Calculated properties

crystal  functional  remark  formation energy E_f with respect to gaseous CH4, H2O and H2 [eV]
CHC(O)O adsorbate on Ir(111)  r²SCAN+rVV10//rev-vdW-DF2  the same calculation in rev-vdW-DF2 missed its lab check  3.16